Computed values

* α-cristobalite SiO2(101) with 4.9 single silanols per nm², band of the O-H stretch of OH bonded to Ga and Si (one mode per cell) at the reacting site after the step Ga-O-H* + HfCl4 → Ga-O-HfCl3* + HCl (earlier: GaMe3 binds at O-H and loses Me as CH4, then H2O replaces the grafted group's Me with OH, releasing CH4 (twice)), 1.6 nm² cell: r²SCAN+rVV10 (remark: the product may have lower forms) mean bond length ⟨r⟩ of the stretching bonds 0.967 Å, longitudinal Cartesian force constant between the bonded atoms 47.2 eV/Å²